Calculated properties

Formula; Case; Theory; Remark; Result
pristine (110) surface of NiAl; "reaction [C4H9S]* + MoCl5 → Cl* + [C4H9S]MoCl4 at a full inhibitor layer of butanethiol (bound by BuSH → C4H9S* + ½ H2; 6.5 per nm²), lateral cell area 0.92 nm², under 10 Pa of gas"; transition-state theory on optB88-vdW//r2SCAN+rVV10; "not checked against measurements; an inhibitor lifts off the surface, over an unknown barrier; from a constrained structure, not a true saddle; includes a rearrangement of the surface; the adsorbed precursor is ionized, so this holds only at about one per cell; the top is only an upper limit; the top may be a constrained point on the way into the layer; with estimated vibrations"; "Arrhenius activation energy of the reaction from the adsorbed state at 400 °C 2.26 eV; log10 of the surface reaction rate constant relative to the adsorbed state, k in s⁻¹, T = 400 °C -4.3"
clean Ru(0001); "reaction Hf(NEtMe)4 → Hf(NEtMe)3* + NEtMe* (Hf(NEtMe)4 = tetrakis(ethylmethylamido)hafnium) at a full inhibitor layer of pyridine (bound by pyridine → pyridine*; 2.5 per nm²), lateral cell area: 1.57 nm²"; r2SCAN+rVV10; "not checked against measurements; an unconfirmed saddle; the inhibitors move aside, over an unknown barrier"; activation energy E_a referenced to the adsorbed state 1.35 eV
clean W(110); "reaction [C4H9S]* + MoF6 → F* + [C4H9S]MoF5* at a full inhibitor layer of butanethiol (bound by BuSH → C4H9S* + ½ H2; 6.1 per nm²), lateral cell area: 1.48 nm²"; r2SCAN+rVV10; not checked against measurements; "energy change of reaction from isolated reactants to adsorbed products -0.94 eV; ΔE_rxn (separated reactants → separated products) 1.80 eV"
amorphous SiO2 with 4.1×10¹⁴ OH/cm²; "reaction Ru(tmm)(CO)3 → Ru(tmm)(CO)2* + CO (Ru(tmm)(CO)3 = tricarbonyl(trimethylenemethane)ruthenium) at a full inhibitor layer of (dimethylamino)dimethyl(3,3,3-trifluoropropyl)silane (bound by SiMe2(C2H4CF3)(NMe2) + H* → SiC5H10F3* + C2H7N; 2.1 per nm²), less one molecule per cell,, lateral cell area 1.45 nm², under 10 Pa of gas"; transition-state theory on r2SCAN+rVV10; "not checked against measurements; one patch of a glass that a learned potential made; the slab has a lower form; with estimated vibrations"; "lg(A/s⁻¹) for the forward reaction of the adsorbed reactant, T = 250 °C 11.9; log10 of the surface reaction rate constant relative to the adsorbed state, k in s⁻¹, T = 250 °C -5.1"